- cubic ClI₃Rb₄ (Pm-3m): PBEsol0 (remark: doubtful: it includes the strain energy of another functional's geometry) energy of mixing from RbCl and RbI in the Fm-3m structure 32.48 meV/atom